Computed values

## V_O + F near the interface of a-Hf0.5Zr0.5O2 on a-SiO2, depth in a-Hf0.5Zr0.5O2 = 0.3 Å, relative to interface 1
HISS results
remark: one site in one model; a metastable level in HSE06; includes a wider rearrangement of the stack; its depth differs with its charge; the same calculation in HSE06 missed its lab check
E(0/-1) − E_V, with E_V of amorphous Hf0.5Zr0.5O2: 3.95 eV